{"formula": "NiFe(10-10) surface", "sg": "R-3m, #166", "case": "3.6 Å film", "xc": "PBEsol", "net spin moment [μ_B/atom]": 1.82}
{"formula": "IrCo2(11-20) surface", "sg": "P-3m1, #164", "case": "5.3 Å film", "xc": "r2SCAN", "net spin moment [μ_B/atom]": 1.55}
{"formula": "B4N3P", "sg": "P3m1", "xc": "r2SCAN", "density of states within about 0.2 eV of the Fermi energy [states/eV per atom]": 0.065}
{"formula": "CsY", "case": "(10-10) film, about 8 Å thick, with Na for the outermost Cs", "xc": "PBEsol", "mean NN distance [Å]": 3.513, "thickness excluding van der Waals radii [Å]": 8.008, "substituent–host NN distance in the slab [Å]": 3.669}